DFT results

crystal & symmetry & system & method & remark & result \\
\hline
bare InP(110) surface & - & intact adsorbed EtSH, coverage 0.68 × 10¹⁴ cm⁻² & r²SCAN on r²SCAN+rVV10 geometries & - & vacuum-level shift upon adsorption (vs. the adsorbate-free surface) -0.47 eV \\
a free-standing (110) film of 8 cation layers cut from monoclinic (P21/c) Hf0.5Zr0.5O2 & - & Hf and Zr in alternate planes, bare & one-shot HSE06 on r²SCAN+rVV10 orbitals and geometries & not checked against measurements; the k-mesh can miss a band edge & IE (higher-E$_{vac}$ face) 6.72 eV; ionisation potential referenced to the lower of the two faces' vacuum levels 6.67 eV; electron affinity referenced to the higher of the slab's two vacuum levels 1.49 eV; electron affinity χ at the face with the lower vacuum level 1.44 eV; calculated band gap E$_g$ (counting any surface states) 5.23 eV \\
the reaction C2H6* → C2H5* + H* on Mo(321) & - & - & harmonic transition-state theory on RPBE//rev-vdW-DF2 & the reactant is unbound in this method, so this means little & log10 of the forward rate constant in s⁻¹ at 200 °C 6.0; log10 of the forward rate constant in s⁻¹ at 300 °C 7.0; log10 of the forward rate constant in s⁻¹ at 400 °C 7.7 \\
the gas-phase dissociative ionization e⁻ + Sn(allyl)Me3 → Sn(allyl)Me2⁺ + CH3 + 2 e⁻ & - & - & r²SCAN-D4//ωB97X-D3(BJ) & not checked against measurements & thermodynamic energy threshold E$_{thr}$ at 0 K 8.79 eV \\
an isolated pair of neutral O and Xe atoms & - & lowest electronic state found, the interaction energy over the bare nuclei's repulsion & scalar-relativistic r²SCAN & not checked against measurements & Coulomb screening function at an internuclear distance of 1.8 Å 0.000137; Coulomb screening function at an internuclear distance of 2 Å 0.000139; Coulomb screening function at an internuclear distance of 2.2 Å 0.000154; Coulomb screening function at an internuclear distance of 2.4 Å 4.91e-05; Coulomb screening function at an internuclear distance of 2.6 Å -7.73e-07; Coulomb screening function at an internuclear distance of 2.8 Å -2.06e-05 \\
gas-phase dissociative electron attachment e⁻ + SiMe2(NMe2) → SiMe2 + NMe2⁻ & - & - & PBE0-D3(BJ)//ωB97X-D3(BJ) & not checked against measurements & thermodynamic energy threshold E$_{thr}$ at 0 K 2.57 eV \\
elementary step SiCl$_4$* + * → SiCl$_3$* + Cl* on W(110) & - & - & r²SCAN+rVV10//rev-vdW-DF2 & the same calculation in rev-vdW-DF2 missed its lab check; the saddle is mainly another motion than the bond's breaking & activation barrier relative to the adsorbed reactant 0.08 eV; apparent activation energy relative to the gas-phase reactant -0.66 eV \\
one W atom on free-standing monolayer 1T-PtS2 with two S vacancies, one in each face and as close as they can be & - & - & RPBE on r²SCAN+rVV10 geometries & not checked against measurements; the empty opening is metastable; a lower state that displaces an atom of the sheet isn't counted & trans-sheet penetration energy barrier measured from the deepest adsorption or binding site 0.40 eV \\
gas-phase reaction MoHCp(CO)3 → MoH(CO)3 + Cp & - & - & optB88-vdW//PBE0-D3(BJ) & not checked against measurements & molar reaction enthalpy at 298 K 458.6 kJ/mol \\
Cu & Fm-3m & under a constant hydrostatic pressure of 4 GPa, in tension along [100], other stresses relaxed, stress and strain counted from the hydrostatic state & RPBE & past the first instability in r2SCAN & σ$_{true}$ (tension, ε = 40%) 25.7 GPa; σ$_{true}$ (tension, ε = 42.5%) 25.5 GPa; σ$_{true}$ (tension, ε = 45%) 25.0 GPa \\
unpassivated β-Ga$_2$O$_3$ (010) surface & - & etch step HF(g) → F (on 1 Ga) + H (on 1 O) (HF splitting its H-F bond, starting over Ga and O), simulation box with 1.37 nm² in-plane area & r²SCAN+rVV10 & the surface is metastable, as it has a lower form & change in zero-point energy from the separated reactants to the product 0.12 eV \\
short-circuited Pd(111)/ZrO$_2$(001)/Pd(111) capacitor with a polar Pca2_1 film & - & single-domain film of 8 cation layers, sharp interfaces, fcc Pd electrodes strained to the film lattice, P relative to cubic fluorite & r²SCAN+rVV10 & this method missed its lab check; the electrode is strained by up to 5.9%; includes any change in the interface's bonding & change in electron Schottky barrier height on polarization reversal (P away from minus toward the electrode) -0.34 eV; switching-induced shift of the electron injection barrier, extrapolated to a thick film (P away from minus toward the electrode) -0.30 eV; effective screening length of the metal–ferroelectric interface -0.024 Å \\
Al(CH$_4$N$_2$O)(H$_2$O)$_5$³⁺ (aq) & - & octahedral, singlet, ligand bound by 1 carbonyl O; ligand, in any protonation state: urea & B3LYP-D4/C-PCM with no outer waters & - & bond length from Al to the ligand's carbonyl O 1.824 Å; shortest aluminum–water bond length 1.907 Å; d$_{max}$(Al–OH2) 1.933 Å \\
aqueous half-reaction [Pt(OH)2(H2O)4]²⁺ + 2 H⁺ + 2 e⁻ ⇌ [Pt(H2O)4]²⁺ + 2 H2O & - & - & DLPNO-CCSD(T)/CBS//B3LYP-D4 plus ωB97M-V/SMD solvation with no outer waters & the same calculation in ωB97M-V/SMD missed its lab check; the method's mean absolute error on like measurements is 0.29 V & E°_red (vs. SHE) 1.23 V \\
the reaction Ta(N(CH3)2)(NH3)* → Ta(HN(CH3)2)(NH2)* on N-terminated ε-TaN(10-11) & - & - & rev-vdW-DF2 & this method puts whole depositions too far uphill & reaction energy for separately adsorbed reactants and products -0.23 eV \\
low-density a-InGaZnO$_4$ (ρ = 4.75 g/cm³) & - & O atom (bonded to 2 Ga and 1 Zn; 3.94 Å from the defect) at interstitial H (charge +1; as a hydroxyl; nearest metals Ga at 2.3 Å, Ga at 2.6 Å, In at 2.7 Å, Ga at 2.9 Å and Ga at 3.1 Å) & DFT-r2SCAN & such values missed their lab check; a learned potential made the glass; includes a lasting rearrangement of the glass & NQCC C_Q for ¹⁷O 4.88 MHz; EFG asymmetry parameter η 0.58 \\